PBE gives BeCd<sub>2</sub>MgS<sub>4</sub> (P3m1, no. 156) an electron band mass of 0.21 m₀.
r2SCAN predicts that cubic perovskite SrTaO3 (Pm-3m) (remark: without LO-TO splitting) has a highest Γ-point phonon frequency of 631 cm-1.
PBEsol gives Zr<sub>2</sub>BiLiO<sub>6</sub> (Pmm2, no. 25) (remark: doubtful) a direction-averaged hole mass m<sub>h</sub> (harmonic mean) of 1.579 m₀.
PBE gives In<sub>4</sub>PAsSb<sub>2</sub> (R3m, no. 160) ((0001) plane strained biaxially by -0.5%) an a-axis lattice constant of 4.471 Å, a c of 44.29 Å, a ρ of 5.255 g/cm^3, an avg. NN distance r<sub>NN</sub> of 2.690 Å, a shortest P–neighbor distance in the first coordination shell of 2.583 Å and a longest P–neighbour distance in the first coordination sphere of 2.687 Å.